substitutional Ir at a top-layer Si site of the Si-terminated Mo3Si(110) surface by rev-vdW-DF2 (remark: this method missed its lab check on pure metals) → substitution energy (Ir taken from solid Ir, Si returned to solid Si) 1.87 eV, segregation energy (from the like site 3.2 Å deep, negative if this site is favored) 0.89 eV
Pt in place of one Ti atom 0.8 Å below the Si/Ti-terminated TiSi(210) surface, axes b < c < a by BEEF-vdW on rescaled rev-vdW-DF2 geometries (remark: the same calculation in rev-vdW-DF2 missed its lab check on pure metals) → substitution energy (Pt taken from solid Pt, Ti returned to solid Ti) 0.62 eV, segregation energy (from the like site 5.1 Å deep, negative if this site is favored) -1.11 eV
single Rh-for-Ru substitution 4.2 Å under the mixed Al–Ru termination of RuAl(110) by r2SCAN+rVV10 on rescaled rev-vdW-DF2 geometries (remark: the same calculation in rev-vdW-DF2 missed its lab check on pure metals; the slab may have a lower magnetic state) → substitution energy (Rh taken from solid Rh, Ru returned to solid Ru) -1.06 eV
single As-for-Ti substitution 5.1 Å under the mixed Si–Ti termination of Ti5Si3(0001), As moves off-site on relaxation by rev-vdW-DF2 (remark: this method missed its lab check on pure metals) → substitution energy (As taken from gaseous AsH3 minus 3/2 H2, Ti returned to solid Ti) 0.90 eV
single Pd-for-Mo substitution 2.3 Å deep in the Mo/Si-terminated (110) slab of tetragonal MoSi2 by r2SCAN+rVV10 on rescaled rev-vdW-DF2 geometries (remark: the same calculation in rev-vdW-DF2 missed its lab check on pure metals) → substitution energy (Pd taken from solid Pd, Mo returned to solid Mo) 2.00 eV, segregation energy (from the like site 4.6 Å deep, negative if this site is favored) -0.36 eV
amorphous Ni55W45 with one W atom replaced by Si, site-averaged by RPBE on r2SCAN geometries (remark: not checked against measurements; a learned potential made the glass; only 1 site gave a value) → substitution energy (against bulk Si and bulk W) -0.72 eV
amorphous Ni50Ta50 with one Ta atom replaced by Hf, site-averaged by PBEsol on r2SCAN geometries (remark: not checked against measurements; a learned potential made the glass; only 2 sites gave a value) → substitution energy (against bulk Hf and bulk Ta) 0.01 eV
Ag on W's site in amorphous Ni55W45, mean over sites by RPBE on r2SCAN geometries (remark: not checked against measurements; a learned potential made the glass; only 1 site gave a value) → substitution energy (against bulk Ag and bulk W) 1.45 eV
one Sc atom filling a single Ta vacancy 1.2 Å beneath the Si-terminated (10-12) facet of TaSi2 by r2SCAN+rVV10 on rescaled rev-vdW-DF2 geometries (remark: the same calculation in rev-vdW-DF2 missed its lab check on pure metals) → substitution energy (Sc taken from solid Sc, Ta returned to solid Ta) -0.39 eV, segregation energy (from the like site 4.2 Å deep, negative if this site is favored) -0.96 eV
amorphous W4N with one W atom replaced by Zr, site-averaged by RPBE on r2SCAN geometries (remark: not checked against measurements; a learned potential made the glass) → substitution energy (against bulk Zr and bulk W) -0.14 eV
Zr substituting for one Ni atom 1.7 Å beneath the (100) surface of ferromagnetic Ni by RPBE on rescaled rev-vdW-DF2 geometries (remark: the same calculation in rev-vdW-DF2 missed its lab check on pure metals) → substitution energy (Zr taken from solid Zr, Ni returned to ferromagnetic solid Ni) -1.06 eV, segregation energy (from the like site 5.2 Å deep, negative if this site is favored) -0.18 eV
Pd(111) with one top-layer Pd atom replaced by H, H at the vacancy edge, cost of creating the vacancy included by BEEF-vdW on rescaled rev-vdW-DF2 geometries (remark: the same calculation in rev-vdW-DF2 missed its lab check on pure metals) → substitution energy (H taken from gaseous ½ H2, Pd returned to solid Pd) 0.56 eV, segregation energy (from the like site 4.5 Å deep, negative if this site is favored) -0.49 eV
Ti in place of one Ru atom 4.4 Å below the Ru(10-11) surface by RPBE on rescaled rev-vdW-DF2 geometries (remark: the same calculation in rev-vdW-DF2 missed its lab check on pure metals) → substitution energy (Ti taken from solid Ti, Ru returned to solid Ru) -1.04 eV
Bi on Mo's site in amorphous Mo2C, mean over sites by PBEsol on r2SCAN geometries (remark: not checked against measurements; a learned potential made the glass) → substitution energy (against bulk Bi and bulk Mo) 2.78 eV
Ir in place of one Co atom 4.0 Å below the ferromagnetic Co(0001) surface by r2SCAN+rVV10 on rescaled rev-vdW-DF2 geometries (remark: the same calculation in rev-vdW-DF2 missed its lab check on pure metals) → substitution energy (Ir taken from solid Ir, Co returned to ferromagnetic solid Co) 0.02 eV
Al in place of one W atom 4.6 Å below the W(100) surface by BEEF-vdW on rescaled rev-vdW-DF2 geometries (remark: the same calculation in rev-vdW-DF2 missed its lab check on pure metals) → substitution energy (Al taken from solid Al, W returned to solid W) 0.48 eV